Calculated properties

Q: What does SevenNet-0 (machine-learned potential) give for Ba2Cu2SO3 (Fmmm, No. 69)?
A: The heat of formation is -1.4 eV/atom.

Task: estimate the HSE06 result for ordered Mg1.5Zn0.5GeO4 (R-3m, No. 166) (remark: doubtful: it includes the strain energy of another functional's geometry).
Answer: heat of formation -2.3 eV/atom

Q: What does r²SCAN+rVV10 give for Ti3Ir2NiGaSi2 (Amm2, No. 38)?
A: The heat of formation is -0.8 eV/atom.

Task: estimate the HSE06+D3(BJ) result for ordered InSbS1.5Te1.5 (Pm, No. 6) (remark: doubtful: it includes the strain energy of another functional's geometry).
Answer: heat of formation -0.3 eV/atom

Q: What does r²SCAN give for Ni5Ge (Cmme)?
A: The heat of formation is -0.1 eV/atom.

Q: What does PET-OMat-S (machine-learned potential) give for CaPd2PAs (I4mm, No. 107)?
A: The heat of formation is -0.8 eV/atom.

Q: What does PBEsol give for PbSe (lead selenide) (P63/mmc, No. 194)?
A: The heat of formation is -0.5 eV/atom.
In experiments on PbSe (Fm-3m), the formation enthalpy is -100.3 kJ/mol (single crystal, from cell data at 490-600 K, recalculated to 298.15 K, electrochemical cell).

Q: What does HSE06 give for monoclinic Ba2BiSbO6?
A: The heat of formation is -2.0 eV/atom.

Q: What does PET-OMat-S (machine-learned potential) give for ordered Hf0.5Ti0.5As0.5P0.5 (P-6m2, No. 187)?
A: The heat of formation is -1.2 eV/atom.

Q: What does SevenNet-l3i5 (machine-learned potential) give for MoNi3 (P63/mmc, No. 194)?
A: The heat of formation is -0.1 eV/atom.

Q: What does HSE06 give for LaRuNiGa2 (P4/nmm, No. 129) (remark: doubtful: it includes the strain energy of another functional's geometry)?
A: The heat of formation is -0.6 eV/atom.

Q: What does MACE-MPA-0 (machine-learned potential) give for Sr2Ga2Al (C2/m, No. 12)?
A: The heat of formation is -0.4 eV/atom.

Q: What does PBEsol give for Pt3Ni4Al7 (P4/mmm, No. 123)?
A: The heat of formation is -0.8 eV/atom.

Task: estimate the rev-vdW-DF2 result for W2O3Br4 (C2/m, No. 12).
Answer: heat of formation -1.5 eV/atom

Q: What does HSE06+D3(BJ) give for rhombohedral BiI3 (R-3)?
A: The heat of formation is -0.8 eV/atom.
In the lab, it shows a formation enthalpy of -150 kJ/mol, or -0.389 eV/atom (298 K).

Task: estimate the MACE-MPA-0 (machine-learned potential) result for Mg2Hf2Pt3 (R-3m, No. 166).
Answer: heat of formation -0.9 eV/atom